Simulation summary

r2SCAN molecular dynamics run on rearranged form of bare monoclinic HfO2(001), then modified (added HCl: 11.4 per nm²), recoil ejection of H2O from the surface, H2O launched as a whole along the outward normal, its O having 1 bond to surface Hf and lying 2.31 Å below the outermost atom, 1.06 nm² surface cell, T = 0 K (remark: not checked against measurements) finished: estimated residual outward kinetic energy of H2O after escape, for a recoil energy of 1.895 eV = 0.12 eV, estimated residual outward kinetic energy of H2O after escape, for a recoil energy of 2.841 eV = 1.01 eV